First-principles data

| compound | system | functional | remark | intrinsic-atomic-orbital (IAO) charge of N (ground state) [e] |
|---|---|---|---|---|
| Si3N4 on the polar faces of GaN | N atom (bonded to 1 H at 1.02 Å and 2 Si at 1.75 to 1.89 Å; 3.5 Å from the defect's centre; 1.9 Å into the amorphous Si3N4 from the interface at the N face (000-1) of GaN) at an N vacancy (charge -1; 5.3 Å into the amorphous Si3N4 from the interface at the N face (000-1) of GaN) in a stack | DFT-HSE06 | one small model of the interface | -0.99 |
| SiO2 with an underlying Si3N4 layer | N atom (bonded to 2 Si at 1.66 to 1.70 Å and 1 As at 2.04 Å; bonded to the added As; 1.8 Å into the amorphous Si3N4 from the interface) at a Si dangling bond (backed by two N and one O) with As in place of the Si (charge 0; 0.4 Å into the amorphous Si3N4 from the interface) in a stack | DFT-HSE06 | one small model of the interface | -1.05 |